DFT results

[DD-PBE0 on HSE06 geometries] GaN, S dopant on a N site next to a Cd dopant on a Ga site, charge +1, spin 1/2, about C1 symmetry, nucleus: N with 3 Ga at 1.94 to 1.95 Å and 1 Cd at 2.21 Å, with the most spin: isotropic ¹⁴N hyperfine coupling a = 14.0 MHz, axial ¹⁴N hyperfine coupling b (A∥ = a + 2b) = 20.0 MHz, quadrupole coupling eQVzz/h of ¹⁴N = 2.60 MHz, net spin on the atom (in its Voronoi cell) = 0.408 electrons
[PBEsol on HSE06 geometries] AlN, Sr dopant on an Al site, charge +1, spin 1, about Cs symmetry, nucleus: N with 4 Al at 1.85 to 1.90 Å, 2.78 Å from the atom with the most spin, mean of 2 alike: isotropic ¹⁴N hyperfine coupling a = 1.03 MHz, axial ¹⁴N hyperfine coupling b (A∥ = a + 2b) = 1.73 MHz, net spin on the atom (in its Voronoi cell) = 0.064 electrons
[r2SCAN on HSE06 geometries] BN in F-43m, C on B's site next to C on B's site, charge +1, spin 1/2, about Cs symmetry, nucleus: N with 1 C at 1.42 Å and 2 B at 1.53 Å, 2.09 Å from the atom with the most spin (remark: in a test radical the isotropic part was over 25% off the all-electron value): isotropic ¹⁴N hyperfine coupling a = 70.9 MHz, axial ¹⁴N hyperfine coupling b (A∥ = a + 2b) = 8.71 MHz
[PBEsol on HSE06 geometries] β-Si3N4, Ag interstitial defect, charge 0, spin 1/2, about C3h symmetry, nucleus: N with 3 Si at 1.73 to 1.74 Å, 5.98 Å from the atom with the most spin, mean of 6 alike: isotropic ¹⁴N hyperfine coupling a = 1.56 MHz, axial ¹⁴N hyperfine coupling b (A∥ = a + 2b) = 0.07 MHz, quadrupole coupling eQVzz/h of ¹⁴N = -2.20 MHz, net spin on the atom (in its Voronoi cell) = 0.003 electrons